We ran HSE06 on r2SCAN geometries on an O atom (neighbours Ga at 1.81 Å (which has 4 O), Ga at 1.83 Å (4 O), In at 2.26 Å (3 O); 2.77 Å from the defect) at an O vacancy holding one H (charge -1; as H on metal; the missing O was bonded to 4 In; nearest metals In at 1.9 Å, In at 2.0 Å, In at 2.5 Å, In at 2.7 Å and Ga at 3.6 Å) in underdense amorphous InGaZnO$_{4}$ of density 5.53 g/cm³ (remark: such values missed their lab check; a learned potential made the glass; metals trap two of the electrons, and in HSE06 such forms are almost never as stable as charge +1; includes a lasting rearrangement of the glass) and found that its ¹⁷O quadrupolar coupling constant C_Q is 5.93 MHz and its η$_{Q}$ is 0.42.